Formula	System	Functional	Remark	Result
clean Ge(100) surface with the p(2×2) buckled-dimer reconstruction	one impact of a neutral 50 eV Ar atom, incident at 0° to the surface normal, trajectory 0.78 Å and 1.28 Å from two Ge atoms at 3.0 Å and 4.4 Å below the top respectively, 0 K slab, depth zero at the host's highest atom and increasing inward	r²SCAN molecular dynamics	one trajectory, not a mean	distance between the projectile and the closest atom at time 0.8 fs 3.88 Å; distance between the projectile and the closest atom at time 5 fs 3.54 Å; distance between the projectile and the closest atom at time 9.2 fs 3.28 Å; distance between the projectile and the closest atom at time 13.4 fs 2.80 Å; distance between the projectile and the closest atom at time 17.6 fs 2.40 Å; distance between the projectile and the closest atom at time 22 fs 2.13 Å
dimerized Si(100) (2×1) with a single Br chemisorbed on every dimer atom	one impact of a neutral 25 eV Br atom, normal incidence, aimed 0.1 Å from the highest Si atom, on a line passing 0.77 Å from an Br 2.1 Å above the top and 0.10 Å from an Si at the top, slab at 0 K, depths below the host's highest atom, negative above it	r²SCAN molecular dynamics	one trajectory, not a mean	distance between the projectile and the closest atom at time 47.8 fs 2.11 Å; distance between the projectile and the closest atom at time 63.9 fs 2.37 Å; distance between the projectile and the closest atom at time 160.2 fs 2.32 Å; distance between the projectile and the closest atom at time 285.5 fs 2.22 Å; distance between the projectile and the closest atom at time 369.5 fs 2.34 Å; distance between the projectile and the closest atom at time 495.2 fs 2.14 Å
bare Cu(100) surface	one impact of a neutral 25 eV Ar atom, incident at 90° to the surface plane, undeflected path 0.95 Å from one Cu and 1.75 Å from a second, both in the topmost layer, target temperature 0 K, depth increasing inward from the highest host atom	r²SCAN molecular dynamics	one trajectory, not a mean	distance between the projectile and the closest atom at time 1.2 fs 3.98 Å; distance between the projectile and the closest atom at time 7.1 fs 3.36 Å; distance between the projectile and the closest atom at time 13 fs 2.74 Å; distance between the projectile and the closest atom at time 19 fs 2.14 Å; distance between the projectile and the closest atom at time 25.3 fs 1.62 Å; distance between the projectile and the closest atom at time 29.9 fs 1.50 Å
fluorinated m-HfO₂(-111) (18.3 F/nm²)	one impact of a neutral 50 eV Ne atom, projectile launched perpendicular to the surface, aimed to miss fluorine at height 1.0 Å by 1.14 Å and hafnium at depth 0.5 Å by 1.30 Å, 0 K substrate, negative depths lie above the highest host atom	r²SCAN molecular dynamics	one trajectory, not a mean	distance between the projectile and the closest atom at time 0.6 fs 2.79 Å; distance between the projectile and the closest atom at time 3.6 fs 2.21 Å; distance between the projectile and the closest atom at time 6.6 fs 1.70 Å; distance between the projectile and the closest atom at time 9.7 fs 1.38 Å; distance between the projectile and the closest atom at time 13.1 fs 1.59 Å; distance between the projectile and the closest atom at time 16.5 fs 1.69 Å